Calculated properties

* FeMn2S4 (space group Cm, no. 8), neutral S vacancy (V_S) (site 3 of 3), 28-site supercell, all Δμ = 0 relative to the elemental phases: r²SCAN (remark: doubtful: it includes the strain energy of another functional's geometry) defect formation enthalpy ΔHf 2.58 eV
* Ca3Ta3WN7Cl (space group Cm, no. 8), dopants on nearby sites: r²SCAN DOS near EF (about ±0.4 eV) 0.345 states/eV per atom